r²SCAN run on H_i in amorphous InGaZnO4 generated with a cooling rate of 270 K/ps, total charge -1, r(H–Ga)₁ = 1.57 Å, r(H–Ga)₂ = 2.03 Å, r(H···O) = 2.39 Å to the nearest O (remark: a learned potential made the glass; this method's wavenumbers just missed their lab check) finished: highest harmonic wavenumber of H = 1859 cm-1, Bader charge of H = -0.45 e